Calculated properties

6H-ZnS [P63mc], Au substituting for Zn (site 1 of 3), 1 in 24
functional: DFT (r2SCAN)
remark: doubtful: the moment doesn't fit the electron count, so bands are partly filled on this k-mesh
total spin magnetic moment of the cell: 0.778 μB
largest on-site spin moment: 0.200 μB

Ru3Co6Cu5 [P3m1], Au substituting for Ru (site 2 of 3), 11.1% Au
functional: DFT (PBEsol)
remark: doubtful: the result may have an error that comes from the set-up or the analysis
total spin magnetic moment of the cell: 23.89 μB

Sc2S3 (scandium sulfide) [Fddd, no. 70], Cu substitutional on Sc (Cu_Sc) (site 2 of 2), 1 out of 16
functional: DFT (PBEsol)
remark: doubtful: the moment doesn't fit the electron count, so bands are partly filled on this k-mesh
total spin magnetic moment of the cell: 1.45 μB
largest on-site spin moment: 0.388 μB

Cs2Sr2AsSb [P4mm, no. 99], neutral Cs-site vacancy (V_Cs) (14-fold site), 24-atom simulation cell
functional: r2SCAN+rVV10
total spin magnetic moment of the cell: 0.918 μB
largest on-site spin moment: 0.123 μB

Mg3V2O8 (magnesium vanadium oxide) [Cmce, no. 64], W substitutional on Mg (W_Mg) (site 1 of 2), 1 out of 6
functional: r2SCAN+rVV10
total spin magnetic moment of the cell: 4 μB

RbGd2CuS4 [Cmcm], Bi substituting for S (next to 2 Cu), 1 in 16
functional: hybrid DFT (HSE06)
remark: doubtful
total spin magnetic moment of the cell: 56 μB
largest on-site spin moment: 6.869 μB

zinc-blende BeS, Ge substitutional on S (Ge_S), 1 out of 27
functional: DFT-LDA
total spin magnetic moment of the cell: 1.914 μB
largest on-site spin moment: 0.286 μB

GaNbO4 [C2/m], Pb substituting for Ga, 1 in 6
functional: DFT (r2SCAN)
total spin magnetic moment of the cell: 1 μB
largest on-site spin moment: 0.190 μB

cubic pyrochlore Ca2Ta2O7, Fe substitutional on Ta (Fe_Ta), 1 out of 8
functional: DFT (PBEsol)
total spin magnetic moment of the cell: 3 μB
largest on-site spin moment: 2.108 μB

HCrO2 [Cc, no. 9], neutral H self-interstitial (H_i), 32-atom simulation cell
functional: DFT (PBEsol)
remark: doubtful: it relaxed to a cell whose proportions differ from the given one's by over 8%
total spin magnetic moment of the cell: 0.626 μB
largest on-site spin moment: 2.494 μB

rutile SnO2 [P42/mnm], Cd substituting for Sn, 1 in 8
functional: r2SCAN+rVV10
remark: doubtful: the moment doesn't fit the electron count, so bands are partly filled on this k-mesh
total spin magnetic moment of the cell: 1.82 μB
largest on-site spin moment: 0.235 μB

Mn3Al8CdSi [P1], close pair
functional: DFT (PBEsol)
remark: doubtful: the moment doesn't fit the electron count, so bands are partly filled on this k-mesh
total spin magnetic moment of the cell: 3.538 μB
largest on-site spin moment: 1.281 μB

MgCrO4 (magnesium chromium oxide) [C2/m, no. 12], neutral O-site vacancy (V_O) (site 2 of 5), 24-atom simulation cell
functional: SCAN
total spin magnetic moment of the cell: 2.001 μB
largest on-site spin moment: 1.906 μB

LiLa2FeO6 (lithium lanthanum iron oxide) [R-3, no. 148], neutral antisite Fe on the La sublattice (Fe_La), 40-atom simulation cell
functional: DFT (r2SCAN)
remark: not the ground state
total spin magnetic moment of the cell: 17 μB
largest on-site spin moment: 4.032 μB

delafossite CuAlO2 [R-3m, no. 166], Pb substitutional on Cu (Pb_Cu), x_Pb = 11.1%
functional: DFT (PBEsol)
remark: doubtful: the cells may be in different spin or electronic states, so their differences needn't come from the stated change
total spin magnetic moment of the cell: 0.119 μB
largest on-site spin moment: 0.010 μB

UGeO4 [I41/a], neutral Ge-on-U antisite, 24-atom cell
functional: PBEsol+SOC
remark: doubtful: the moment doesn't fit the electron count, so bands are partly filled on this k-mesh
total spin magnetic moment of the cell: 3.017 μB
largest on-site spin moment: 1.195 μB
largest absolute orbital contribution to an atom's magnetic moment: 1.529 μB

VSe2 (vanadium selenide), I substitutional on Se (I_Se) in a sheet, 1 out of 24
functional: DFT-LDA
remark: doubtful: the moment doesn't fit the electron count, so bands are partly filled on this k-mesh
total spin magnetic moment of the cell: 6.898 μB
largest on-site spin moment: 0.622 μB

In6AlP6Sb [R3m], neutral P vacancy (site 3 of 6), 42-atom cell
functional: r2SCAN+rVV10
remark: doubtful
total spin magnetic moment of the cell: 0.085 μB
largest on-site spin moment: 0.013 μB

WO3 [Pm-3m], Re substituting for W, 11.1% Re
functional: DFT (r2SCAN)
remark: doubtful
total spin magnetic moment of the cell: 0.332 μB
largest on-site spin moment: 0.052 μB

zinc-blende CdTe [F-43m, no. 216], Mo substitutional on Cd (Mo_Cd), 1 out of 16
functional: DFT (PBEsol)
remark: doubtful: a missing or small moment may come from starting with too little spin, or none
total spin magnetic moment of the cell: 0.248 μB
largest on-site spin moment: 0.186 μB

Sr3CaO4 (strontium calcium oxide) [Pm-3m, no. 221], N substitutional on O (N_O) (next to 6 Sr), 1 out of 16
functional: N12
total spin magnetic moment of the cell: 1 μB
largest on-site spin moment: 0.605 μB

NbPt2 [Immm], Cr substituting for Nb, 1 in 9
functional: DFT (PBEsol)
remark: doubtful
total spin magnetic moment of the cell: 1.137 μB

Mo4S5Se2Te [P3m1, no. 156], Cl substitutional on S (Cl_S) (site 3 of 5), 1 out of 15
functional: DFT-LDA
remark: doubtful: the moment doesn't fit the electron count, so bands are partly filled on this k-mesh
total spin magnetic moment of the cell: 0.681 μB
largest on-site spin moment: 0.183 μB

CuAsSe2 [Pnma, no. 62], Mn substitutional on Cu (Mn_Cu), x_Mn = 25%
functional: DFT-LDA
remark: doubtful: the moment doesn't fit the electron count, so bands are partly filled on this k-mesh
total spin magnetic moment of the cell: 4.162 μB
largest on-site spin moment: 3.568 μB